When tetragonal Li2TlLaO4 in I-42m is calculated with r²SCAN, the electron effective mass in the ab plane is 0.97 m_e and the electron effective mass along the c axis is 0.49 m_e. When monoclinic BaF3 in P21/m is calculated with r2SCAN shifted to the HSE06 gap, the refractive index extrapolated to infinite wavelength is 1.72, the electronic contribution to the dielectric constant is 2.95, the 589 nm refractive index is 1.80, the optical anisotropy Δn in the long-wavelength limit is 0.535, the optical birefringence at 589 nm is 0.690 and the direct absorption onset at α = 1 μm⁻¹ is 3.44 eV.